First-principles data

| crystal | space group | case | functional | remark | result |
|---|---|---|---|---|---|
| Al2PAs | P3m1, no. 156 | lattice parameters set to Ga2PAs values | PBE | - | harmonic average of the effective mass of holes over crystal directions 0.334 m₀ |
| Rb4ZrPtBr12 | P-3m1 | - | PBE | doubtful | harmonic average of the effective mass of holes over crystal directions 2.784 m₀ |
| Lu2Te3 (lutetium sesquitelluride) | R-3c, no. 167 | - | PBEsol | - | harmonic average of the effective mass of holes over crystal directions 0.193 m₀ |
| AgCdVO4 | Pnma, no. 62 | - | LAK | doubtful | harmonic average of the effective mass of holes over crystal directions 2.974 m₀ |
| Ga3AlN4 | Pm, no. 6 | - | optB86b-vdW | - | harmonic average of the effective mass of holes over crystal directions 0.603 m₀ |
| SnSSe | - | isolated sheet, in-plane εxx = εyy = -1.6% | PBE | - | harmonic average of the effective mass of holes over crystal directions 0.347 m₀; strain-induced change in total energy 5.445 meV atom⁻¹; mean normal membrane stress (tension positive) -1.355 N/m |
| LaYO3 (lanthanum yttriate) | P-3m1, no. 164 | - | PBEsol | - | harmonic average of the effective mass of holes over crystal directions 7.747 m₀ |
| Ag3PS4 (silver orthothiophosphate) | Pmn21, no. 31 | under biaxial strain of +2.4% in the (001) plane | r2SCAN | - | harmonic average of the effective mass of holes over crystal directions 1.229 m₀; strain-induced change in total energy 6.031 meV atom⁻¹; mean in-plane normal stress in the tension-positive convention 1.975 GPa |
| InAl3O6 | R3, no. 146 | - | TPSS | - | harmonic average of the effective mass of holes over crystal directions 2.041 m₀ |
| ZrTi2S6 | P-3m1 | on the lattice of ZrSn2S6 | PBE+rVV10L | - | harmonic average of the effective mass of holes over crystal directions 0.791 m₀ |
| TaSbV2O10 | P4, no. 75 | (001) biaxial strain, ε∥ = +1.6%, ε⊥ = 0 | PBEsol | doubtful | harmonic average of the effective mass of holes over crystal directions 1.797 m₀ |
| Zn2Cd2SeTe3 | R3m, no. 160 | - | rev-vdW-DF2 | - | harmonic average of the effective mass of holes over crystal directions 0.139 m₀ |
| ZnPbS2 | P-6m2 | - | PBE | - | harmonic average of the effective mass of holes over crystal directions 1.405 m₀ |
| wurtzite aluminium nitride | - | - | PBE | - | harmonic average of the effective mass of holes over crystal directions 0.651 m₀ |
| MgCd4ZnTe6 | Cm, no. 8 | - | LDA | - | harmonic average of the effective mass of holes over crystal directions 0.171 m₀ |
| PbCdTe2 | I4/mcm, no. 140 | - | GLLB-SC | - | harmonic average of the effective mass of holes over crystal directions 1.078 m₀ |